| crystal | space group | case | functional | remark | result |
|---|---|---|---|---|---|
| WMo2Cr | F-43m | (110) surface, 8.7 Å film | r²SCAN | doubtful | workfunction 4.79 eV |
| NaYO2 (sodium yttrium oxide) | C2/c | neutral H interstitial (H_i), supercell of 32 atoms | DD-RSH-CAM | - | calculated largest spacing between adjacent energy levels near the Fermi level 4.816 eV; calculated gap between the highest occupied and lowest unoccupied levels 2.235 eV; M_tot per cell 1 μ_B; max. atomic spin moment ms 0.112 μ_B |
| La4PdAg3 | P4/mmm | Zn substituting for Pd, 1 in 4 | r2SCAN+SOC | - | density of electronic states g(E) within roughly 0.4 eV on either side of the Fermi level 0.885 states/eV per atom |
| Ga2Al3As3Sb2 | Imm2 | - | r²SCAN | - | cell volume per atom 25.3 A^3/atom |